* Y2AgAl3 (Cm), wavelength: 633, thickness: 10: DFT-PBEsol mean absorption cross section per unit volume of a small sphere in water at wavelengths from 400 to 700 nm 15.5 μm² per μm³, mean absorption cross section per unit volume of a small sphere in water at wavelengths from 700 to 1350 nm 5.9 μm² per μm³, ⟨ε2^inter⟩ (λ = 800–2500 nm) 36.5
* RuMo2Se4 (P-1): DFT-r2SCAN optical dielectric constant calculated with r2SCAN 15.59
* Nb2SnC MAX phase: DFT-r2SCAN mean atomic volume 15.9 Å³/atom
* CdGa4As4S (Cm): r²SCANh calculated Eg 1.49 eV